triclinic Ac1 F8 H2 Hg1 in No. 2 was studied in r²SCAN, where its Bader partial charge averaged over Hg sites equals 1.64 e, its Bader partial charge averaged over Ac sites equals 2.53 e, its Bader partial charge averaged over H sites equals 0.76 e and its Bader partial charge averaged over F sites equals -0.71 e.

Within r²SCAN, monoclinic Ag1 Mg11 Y1 in No. 12 is found to have an imaginary part of the interband dielectric function at 3 eV of 6.6 and an imaginary part of the interband dielectric function at 5 eV of 1.4.